compound & symmetry & system & functional & remark & result \\
\hline
Al2 Se1 Te3 Zn1 & No. 1 & neutral selenium on the aluminum site (site 1 of 2), supercell size: 35 atoms, reference: pure elements & DFT (PBEsol) & - & formation enthalpy 2.77 eV \\
Mo3S2Se4 & - & neutral Se vacancy (site 1 of 4) in a sheet, 27-atom cell & r2SCAN meta-GGA & doubtful & electron affinity χ 4.48 eV \\
Co4PtNi8 & C2/m & (100) surface, 11.7 Å film & HSE06 hybrid DFT & - & computed energy gap 0.00 eV \\
Na6S2O9 & I4/mmm & - & mTASK & - & strong-absorption onset (α = 10 μm⁻¹) 8.497 eV; optical reflectivity at a wavelength of 589 nm 2.722 %; index of refraction n for 589 nm light 1.395; imaginary part of the refractive index at 589 nm 0.000; index of refraction n for 193 nm light 1.487; imaginary part of the refractive index at 193 nm 0.001 \\
O4 Sn1 Sr2 (110) surface & No. 64 & 10.4 Å thick & r2SCAN meta-GGA & - & surface energy per unit area 1.35 J m⁻² \\
B8 AlP & - & - & r²SCAN+D3(BJ) & - & mean density of states in a window of roughly ±0.4 eV centred on E_F 0.136 states/eV per atom \\
Ba1 In1 Pd1 & No. 189 & - & HSE06 hybrid DFT & - & computed energy gap 0.00 eV \\
Cd1 Hg2 S1 Te2 (100) surface & No. 36 & 13.3 Å thick & MS2 & - & IP 5.42 eV \\
Ag1 Cl3 Sn1 (10-10) surface & No. 148 & 4.1 Å thick & r2SCAN meta-GGA & - & IP 6.45 eV \\
CaAgCuSi2 & I-4m2 & (100) surface, 8.2 Å film & PET-OMat-S (machine-learned potential) & - & surface energy per unit area 0.99 J m⁻² \\
VMo4 & C2/m & (001) surface, 8.0 Å film & WC & doubtful: it includes the strain energy of another functional's geometry & surface energy per unit area 3.46 J m⁻² \\
Hf4 N4 Ti1 & No. 87 & - & PET-MAD-S 1.6 (machine-learned potential) & - & Hill-averaged shear modulus G_H 139.3 GPa; E_VRH 342.7 GPa; C11 404.0 GPa; C12 132.6 GPa; C13 81.29 GPa; C33 508.8 GPa \\
Hf1 Ir4 Ti1 Zn2 & No. 123 & - & r2SCAN meta-GGA & doubtful: the average over energy may be far from the value at the Fermi level itself, and can even change the other way & mean density of states in a window of roughly ±0.4 eV centred on E_F 0.181 states/eV per atom \\
D0a NbPt3 & - & - & DFT (PBEsol) & - & mean density of states in a window of roughly ±0.4 eV centred on E_F 0.599 states/eV per atom \\
Ce1 Na1 Se2 & No. 166 & - & DFT (PBEsol) & - & cell volume per atom 26.6 Å3/atom \\
Ge3 Pd2 & No. 62 & - & optB88-vdW & doubtful: it includes the strain energy of another functional's geometry & heat of formation -0.20 eV atom⁻¹ \\
YbMn2Ge2 & I4/mmm & neutral Ge vacancy, 25-atom cell, from the pure elements & DFT (PBEsol) & - & formation enthalpy 3.13 eV \\
Al1 In1 O8 W2 & No. 8 & - & r2SCAN meta-GGA & - & cell volume per atom 10.9 Å3/atom \\
WTiMo2S8 & Imm2 & neutral W-on-Mo antisite, 24-atom cell, from the pure elements & rVV10 & - & formation enthalpy 0.18 eV \\
C4 Si3 Ti1 & No. 38 & neutral interstitial lithium atom, supercell size: 64 atoms, reference: pure elements & DFT (PBEsol) & - & formation enthalpy 0.75 eV \\
HfZrSbAs & P63mc & Nb substituting for Zr, 1 in 8 & HSE06 hybrid DFT & - & substitution energy E_sub 1.56 eV \\
In1 O4 Pd2 & No. 15 & - & DFT (PBEsol) & - & mean density of states in a window of roughly ±0.4 eV centred on E_F 0.357 states/eV per atom \\
Pb2 Sr1 Te3 & No. 12 & - & HSE06 hybrid DFT & - & computed energy gap 1.76 eV \\
Cu1 La1 O3 & No. 167 & hafnium substitutional on copper, 1 out of 8 & r2SCAN meta-GGA & - & mean density of states in a window of roughly ±0.4 eV centred on E_F 0.250 states/eV per atom \\